SrOF (C2/m) by GGA-PBEsol → V/N 15 Å³/atom